{"compound": "FeCo3N4", "space_group": "P-43m", "method": "DFT (r2SCAN)", "remark": "doubtful: the cell and its end members may not have kept one structure", "energy of mixing from CoN and FeN in the F-43m structure [meV/atom]": -12.81}